First-principles data

Q: What does PBE give for SrCaTe2 in P4/mmm (remark: doubtful: it includes the strain energy of another functional's geometry)?
A: The enthalpy of mixing ΔH_mix from the Fm-3m end members SrTe and CaTe is 20.09 meV atom⁻¹.